First-principles data

We ran r2SCAN with spin-orbit coupling on La2Ni3Bi4 [P4mm] and found that its mean spin splitting at the Fermi level in r2SCAN is 85 meV.
We ran r2SCAN with spin-orbit coupling on MgIr3 [Imm2] and found that its mean spin splitting at the Fermi level in r2SCAN is 136 meV.
We ran r2SCAN with spin-orbit coupling on Hg2NbMoSe4 (mercury niobium molybdenum selenide) [#25] and found that its mean spin splitting at the Fermi level in r2SCAN is 61 meV.
We ran r2SCAN with spin-orbit coupling on BaIrGe2Sb [#107] and found that its mean spin splitting at the Fermi level in r2SCAN is 130 meV.
When PtCdGe (platinum cadmium germanide) [#216] is calculated with r2SCAN with spin-orbit coupling, the mean spin splitting at the Fermi level in r2SCAN is 232 meV.
When BaAuGe [P-6m2] is calculated with r2SCAN with spin-orbit coupling, the mean spin splitting at the Fermi level in r2SCAN is 92 meV.
When SrHgPb intermetallic [#186] is calculated with r2SCAN with spin-orbit coupling, the mean spin splitting at the Fermi level in r2SCAN is 74 meV.
When AgBiO3 (silver bismuthate) [#148] is calculated with symmetry alone (an inversion centre), the mean spin splitting at the Fermi level in r2SCAN is 0.000 meV.
When Ba2PtBi4 [Amm2] is calculated with r2SCAN with spin-orbit coupling, the mean spin splitting at the Fermi level in r2SCAN is 147 meV.
When SrPtGe3 (strontium platinum germanide) [#107] is calculated with r2SCAN with spin-orbit coupling, the mean spin splitting at the Fermi level in r2SCAN is 125 meV.
When PbBiTe3 (lead bismuth telluride) [#160] is calculated with r2SCAN with spin-orbit coupling, the mean spin splitting at the Fermi level in r2SCAN is 61 meV.
We ran r2SCAN with spin-orbit coupling on Hf2NiSi (hafnium nickel silicide) [#38] and found that its mean spin splitting at the Fermi level in r2SCAN is 53 meV.